crystal  system  method  remark  result
gas-phase reaction Al(allyl)Me2 → AlMe2 + allyl  -  a collision-limit estimate on r²SCAN-D4//PBE0-D3(BJ)  not checked against measurements  log10 of the upper limit to the high-pressure-limit rate constant (s⁻¹) at 200 °C -10.4; log10 of the upper limit to the high-pressure-limit rate constant (s⁻¹) at 300 °C -5.3; log10 of the upper limit to the high-pressure-limit rate constant (s⁻¹) at 400 °C -1.8
gas-phase reaction GeMe3(NH2) → GeMe3 + NH2  -  a collision-limit estimate on ωB97M-V//PBE0-D3(BJ)  not checked against measurements  log10 of the upper limit to the high-pressure-limit rate constant (s⁻¹) at 200 °C -22.8; log10 of the upper limit to the high-pressure-limit rate constant (s⁻¹) at 300 °C -15.7; log10 of the upper limit to the high-pressure-limit rate constant (s⁻¹) at 400 °C -10.7
gas-phase reaction TiF2(OH)2 → TiF2(OH) + OH  -  a collision-limit estimate on r²SCAN-D4//PBE0-D3(BJ)  not checked against measurements  log10 of the upper limit to the high-pressure-limit rate constant (s⁻¹) at 200 °C -33.1; log10 of the upper limit to the high-pressure-limit rate constant (s⁻¹) at 300 °C -24.3; log10 of the upper limit to the high-pressure-limit rate constant (s⁻¹) at 400 °C -18.1
gas-phase reaction AsMe2Et → AsMe2 + Et  -  a collision-limit estimate on ωB97M-V//PBE0-D3(BJ)  not checked against measurements  log10 of the upper limit to the high-pressure-limit rate constant (s⁻¹) at 200 °C -8.9; log10 of the upper limit to the high-pressure-limit rate constant (s⁻¹) at 300 °C -3.9; log10 of the upper limit to the high-pressure-limit rate constant (s⁻¹) at 400 °C -0.5
gas-phase reaction Al(iPr-fmd)3 → Al(iPr-fmd)2 + iPr-fmd  iPr-fmd: N,N'-diisopropylformamidinato  a collision-limit estimate on PBE0-D3(BJ)  not checked against measurements  log10 of the upper limit to the high-pressure-limit rate constant (s⁻¹) at 200 °C -27.0; log10 of the upper limit to the high-pressure-limit rate constant (s⁻¹) at 300 °C -18.3; log10 of the upper limit to the high-pressure-limit rate constant (s⁻¹) at 400 °C -12.2
gas-phase reaction WEtF5 → WF5 + Et  -  a collision-limit estimate on r²SCAN-D4//PBE0-D3(BJ)  not checked against measurements  log10 of the upper limit to the high-pressure-limit rate constant (s⁻¹) at 200 °C -1.9; log10 of the upper limit to the high-pressure-limit rate constant (s⁻¹) at 300 °C 2.0; log10 of the upper limit to the high-pressure-limit rate constant (s⁻¹) at 400 °C 4.7
gas-phase reaction W(NtBu)2(NEt2)2 → W(NtBu)2(NEt2) + NEt2  -  a collision-limit estimate on r²SCAN-D4//PBE0-D3(BJ)  not checked against measurements  log10 of the upper limit to the high-pressure-limit rate constant (s⁻¹) at 200 °C -16.1; log10 of the upper limit to the high-pressure-limit rate constant (s⁻¹) at 300 °C -9.6; log10 of the upper limit to the high-pressure-limit rate constant (s⁻¹) at 400 °C -5.1
gas-phase reaction [LiCl]2 → 2 LiCl  -  a collision-limit estimate on PBE0-D3(BJ)  not checked against measurements  log10 of the upper limit to the high-pressure-limit rate constant (s⁻¹) at 200 °C -7.0; log10 of the upper limit to the high-pressure-limit rate constant (s⁻¹) at 300 °C -2.9; log10 of the upper limit to the high-pressure-limit rate constant (s⁻¹) at 400 °C -0.1
the gas-phase reaction Mg(NH2)2 → Mg(NH2) + NH2  -  a collision-limit estimate on ωB97M-V//PBE0-D3(BJ)  not checked against measurements  log10 of the upper limit to the high-pressure-limit rate constant (s⁻¹) at 200 °C -21.9; log10 of the upper limit to the high-pressure-limit rate constant (s⁻¹) at 300 °C -15.1; log10 of the upper limit to the high-pressure-limit rate constant (s⁻¹) at 400 °C -10.3
the gas-phase reaction Nb(vinyl)F4 → NbF4 + vinyl  -  a collision-limit estimate on CCSD(T)//PBE0-D3(BJ)  not checked against measurements  log10 of the upper limit to the high-pressure-limit rate constant (s⁻¹) at 200 °C -10.5; log10 of the upper limit to the high-pressure-limit rate constant (s⁻¹) at 300 °C -5.3; log10 of the upper limit to the high-pressure-limit rate constant (s⁻¹) at 400 °C -1.7
gas-phase reaction BMe3(NH3) → BMe3 + NH3  -  a collision-limit estimate on r²SCAN-D4//PBE0-D3(BJ)  not checked against measurements  log10 of the upper limit to the high-pressure-limit rate constant (s⁻¹) at 200 °C 12.6
gas-phase reaction [LaF3]2 → 2 LaF3  -  a collision-limit estimate on PBE0-D3(BJ)  not checked against measurements  log10 of the upper limit to the high-pressure-limit rate constant (s⁻¹) at 200 °C -3.9; log10 of the upper limit to the high-pressure-limit rate constant (s⁻¹) at 300 °C 0.1; log10 of the upper limit to the high-pressure-limit rate constant (s⁻¹) at 400 °C 2.8